Computed values

With LAK on r2SCAN geometries, we obtain for an O atom (bonded to 3 In and 1 Ga; to 3 In without the defect; 3.46 Å from the defect) at an O vacancy (charge 0; the missing O was bonded to 1 In, 1 Ga and 2 Zn; nearest metals In at 1.5 Å, Ga at 1.8 Å, Zn at 2.2 Å, Zn at 2.7 Å and Ga at 3.5 Å) in amorphous InGaZnO4 (cooled at 3 K/ps) (remark: such values missed their lab check; a learned potential made the glass; includes a lasting rearrangement of the glass) a ¹⁷O quadrupole coupling constant (C_Q) of 1.43 MHz.